{"formula": "La4Ga3", "sg": "R-3", "xc": "DFT (PBEsol)", "bulk modulus [GPa]": 49}
{"formula": "LaCrH6", "sg": "R-3m", "xc": "DFT (PBEsol)", "remark": "not the ground state", "bulk modulus [GPa]": 59}
{"formula": "CuAuPd6", "sg": "P4/mmm, tetragonal", "xc": "EAM (force field)", "bulk modulus [GPa]": 181}
{"formula": "Ti3NbRu2", "sg": "P4/mmm", "case": "on the lattice of Ti3NbCo2", "xc": "r2SCAN meta-GGA", "bulk modulus [GPa]": 244}
{"formula": "Be2Cu2Ca3P4", "sg": "P-3m1, trigonal", "xc": "r2SCAN meta-GGA", "bulk modulus [GPa]": 83}
{"formula": "BaZrO3", "sg": "R-3", "case": "on the lattice of SrZrO3", "xc": "HSE06 hybrid DFT", "bulk modulus [GPa]": 135}
{"formula": "Zn7Hf6", "sg": "R-3m, rhombohedral", "xc": "MACE-MPA-0 (machine-learned potential)", "bulk modulus [GPa]": 106}
{"formula": "Pd3IrGe4", "sg": "C2/m", "xc": "MACE-MPA-0 (machine-learned potential)", "bulk modulus [GPa]": 136}
{"formula": "AlKFr2Cl6", "sg": "Fm-3m, cubic", "xc": "PET-MAD-S 1.6 (machine-learned potential)", "bulk modulus [GPa]": 23}
{"formula": "ZrKS2", "sg": "R-3m, rhombohedral", "xc": "r2SCAN meta-GGA", "bulk modulus [GPa]": 61}
{"formula": "In4NiPd", "sg": "P4/mmm, tetragonal", "xc": "PET-OMat-S (machine-learned potential)", "bulk modulus [GPa]": 73}
{"formula": "MnRhNiIn", "sg": "Pmmm", "xc": "DFT (PBEsol)", "bulk modulus [GPa]": 167}